{"formula": "In2S3", "sg": "R-3", "xc": "r2SCAN shifted to the HSE06 gap", "ordinary refractive index at 589 nm": 2.97, "RI at 589 nm (along c)": 3.03, "lab value": "In2S3 (γ, P-3m1): refractive index 3.06 (300 K, As-doped)"}